DFT results

Compound & Space group & Functional & Remark & Result \\
\hline
Mg2ZnCd3Se3Te3 & Cm & DFT (r2SCAN) & - & average nearest-neighbor distance around Mg (CN = 4) 2.695 angstrom; average nearest-neighbor distance around Zn (CN = 4) 2.573 angstrom \\
trigonal Al3GaSbAs3 & P3m1, #156 & hybrid DFT (HSE06) & - & mean atomic volume 24.5 Å³/atom \\
orthorhombic K5ClI4 & Immm, #71 & DFT (r2SCAN) & - & maximum zone-centre vibrational frequency of the computational cell 145.5 cm-1 \\
monoclinic TaGaSrSe5 & C2/c, #15 & DFT (LDA) & doubtful: it includes the strain energy of another functional's geometry & heat of formation -0.92 eV atom⁻¹ \\